Calculated properties

compound; system; method; remark; core-level Ta 4f7/2 binding energy (from the Fermi level, calibrated to one measured line) [eV]; core-level Ta 4f7/2 binding-energy shift (relative to the substrate's own line) [eV]; initial-state part of the Ta 4f7/2 shift (relative to the substrate's own line) [eV]; final-state (screening) part of the Ta 4f7/2 shift (relative to the substrate's own line) [eV]
bare Ta(110); "surface Ta atom (bonded to 2 H and 10 Ta, and to C and Si of the adsorbate; 0.2 Å above the adsorbate-free surface's top heavy atom) beside reacted SiHMe3 (split into C3H9Si (on Ta) and H (on Ta)), coverage 0.81 per nm²"; r2SCAN ΔSCF on r2SCAN+rVV10 geometries; "its lab check passed, but had no case like this; other products may be lower"; 22.28; 0.71; 0.78; -0.07